{"formula": "ordered Mg0.5Cd0.5Se", "sg": "Aem2", "xc": "DFT (PBEsol)", "density [g/cm³]": 4.506, "mean distance to the nearest neighbour [Å]": 2.585, "lattice constant a [Å]": 8.488, "lattice constant b [Å]": 8.503, "lattice constant c [Å]": 12.04}
{"formula": "CuNb", "sg": "Cmcm", "xc": "PET-MAD-S 1.6 (machine-learned potential)", "volume [Å³/atom]": 14.8}
{"formula": "platinum(II) sulfide", "sg": "P4_2/mmc", "case": "under biaxial strain of +1.5% in the (100) plane", "experiment": "unstrained PtS (P42/mmc): band gap = 0.64 eV (thermal gap)", "xc": "GW (G0W0 from PBE)", "calculated smallest direct gap [eV]": 1.067}
{"formula": "CoAgAl", "sg": "P3m1", "xc": "DFT (r2SCAN)", "net moment [μB/atom]": 0.48}